formula	symmetry	functional	remark	ε(0)
tetragonal In2Te5	I4/m	GGA-PBEsol	doubtful	25